At the r²SCAN level, amorphous Sr51Si49 oxynitride with 24% N (remark: a learned potential made the glass) shows an energy of formation of -2.666 eV per atom.